Computed values

[r²SCAN+rVV10] parallel bilayer BN on the sliding pathway with initial state Ab Bc and final state Ab Ca, at 0.5 GPa vertical pressure, sites listed from the bottom up, capitals for anions (remark: not checked against measurements): γDW (shear, Frenkel-Kontorova) = 0.805 eV/nm, FK-model line energy of a tensile stacking boundary = 1.282 eV/nm, Frenkel–Kontorova soliton width for a tensile wall = 10.17 nm
[r2SCAN] In2O3 with an amorphous structure, O atom (bonded to 4 In; 3.19 Å from the defect) at interstitial H (charge -1; as H on metal; nearest metals In at 1.9 Å, In at 2.0 Å, In at 2.8 Å, In at 2.8 Å and In at 3.1 Å) (remark: such values missed their lab check; a learned potential made the glass; usually not the lowest form at this charge; includes a lasting rearrangement of the glass; the sign means little, as η is near 1): ¹⁷O quadrupolar coupling constant C_Q = -2.46 MHz, quadrupole asymmetry parameter η = 0.99
[harmonic transition-state theory on optB88-vdW//rev-vdW-DF2] CH3N(CH2)CH3* → CH3N(CH)CH3* + H* on Rh(111) (remark: the same calculation in rev-vdW-DF2 missed its lab check on barriers): decadic logarithm of the forward rate coefficient in s⁻¹ at 200 °C = 8.6, decadic logarithm of the forward rate coefficient in s⁻¹ at 300 °C = 9.3, decadic logarithm of the forward rate coefficient in s⁻¹ at 400 °C = 9.9, log10(k_rev/s⁻¹) at 300 °C, per site at unit coverages = 7.5
[r2SCAN] S at the Rh(111)/N-terminated wurtzite AlN(000-1) coincidence interface, one solute per 0.75 nm² of interface, lattice-matched at 4:3 surface cells with a 30° twist, mismatch strain of -0.1% and -0.1% taken up by AlN (remark: not checked against measurements; an idealized interface, with no sites tried inside the AlN): solute segregation energy to the lowest-energy site from a substitutional site in bulk Rh (negative if bound) = -1.76 eV
[r2SCAN] amorphous In-Ga oxide (In:Ga = 3:1), O atom (bonded to 3 In; 3.16 Å from the defect) at an O vacancy (charge +2; the missing O was bonded to 4 In; nearest metals In at 2.3 Å, In at 2.3 Å, In at 2.5 Å, In at 3.0 Å and In at 3.2 Å) (remark: such values missed their lab check; a learned potential made the glass; includes a lasting rearrangement of the glass): ¹⁷O quadrupolar coupling constant C_Q = 5.69 MHz, quadrupole asymmetry parameter η = 0.36
[r2SCAN] one extra Co atom in 7% F fluorosilicate glass (SiOF), net charge -1, mean of per-cell minimum-energy sites (remark: this method missed its lab check; the glass is a bond-switching model): distance from Co to its nearest neighbor = 2.01 Å
[r2SCAN] aluminum nitride (P6_3mc), ordered As-for-N substitution (1 per 8 N sites), WZ structure, P3m1 Al8N7As cell, charge state q = 0, tension ∥ [0001], other σij = 0: stored elastic energy at 11.2% elongation = 125.8 meV per atom, stored elastic energy at 11.9% elongation = 137.9 meV per atom
[HISS] zinc-blende GaAs (F-43m), Ru on Ga's site, net spin 0 μB at charge +1 and 1 μB at charge 0: mass-weighted atomic displacement between the relaxed +1 and 0 charge states = 2.60 amu^½ Å, maximum ionic displacement between the +1 and 0 charge states = 0.14 Å
[r2SCAN] an O vacancy near the interface of amorphous HfO2 on amorphous In2O3, 6.5 Å into the amorphous In2O3 from interface 1, at a site bonded to 4 In (remark: one site in one model; a charge may be bound only by the small cell; a lower structure may be missing; the same calculation in HSE06 missed its lab check): effective Hubbard correlation energy U of the defect at charge +1 = -0.01 eV
[ωB97X-D3(BJ)] transition state for the insertion reaction WF6 + SiH2 → W(SiH2F)F5 in the gas phase, singlet pathway: imaginary frequency ν‡ (absolute value) = 202 cm^-1, sum of Hirshfeld charges on the atoms of the first reactant = 0.12 e
[rev-vdW-DF2] SiHCl adspecies on the Si-terminated (011) surface of IrSi (cell axes b < a < c) (remark: this method missed its lab check): formation energy referenced to gas-phase SiH4, HCl and H2 = -2.31 eV
[LDA on r²SCAN+rVV10 geometries] a vacancy of O at the 180° domain wall on (010) in polar orthorhombic (Pca21) HfO2, with the tetragonal pattern kept and the polar layers in register, at -1% biaxial strain across the polar axis, charge +2, defect at (0.25, 0.25, 0.25) of the non-polar parent's cell, 4-fold O site, one defect per 53 Å² of wall (remark: not checked against measurements; uncorrected for its images' field, which can attract the wall): magnitude of ΔE between the domains on either side of the wall = 0.003 eV
[r2SCAN] Al3Ni (Pnma), Ni vacancy: ΔV_rel, 128-site supercell = -3.9 Å3
[RPBE on r²SCAN geometries] an extra Ag atom in amorphous Ta50Si20N30, relaxed from the largest voids, mean over sites (remark: the same calculation in r2SCAN missed its lab check; a learned potential made the glass; the glass settled further at some sites; single hops understate the barrier to diffusion): lowest barrier for a single hop = 1.77 eV, dissolution energy at the saddle point of the lowest-barrier hop, relative to bulk Ag = 3.02 eV
[dielectric-dependent range-separated hybrid r²SCAN] Fe adatom defect in free-standing monolayer phosphorene (remark: the same atoms are lower as another defect; such values missed their lab check): (+1/0) donor level above the valence band = 0.95 eV, (+1/0) donor level below the conduction band = 1.21 eV, ε(+1/0) vs. vacuum = -4.81 eV
[r2SCAN] amorphous mixed oxide of indium, gallium and zinc in the atomic proportions 1:1:4, Ga atom (bonded to 4 O; 3.17 Å from the defect) at interstitial H (charge -1; as a hydroxyl; nearest metals Zn at 2.5 Å, Zn at 2.5 Å, Zn at 2.5 Å, Zn at 2.6 Å and Zn at 3.1 Å) (remark: such values missed their lab check; a learned potential made the glass; metals trap two of the electrons, and in HSE06 such forms are almost never as stable as charge +1): ⁷¹Ga quadrupolar coupling constant C_Q = -6.3 MHz, quadrupole asymmetry parameter η = 0.22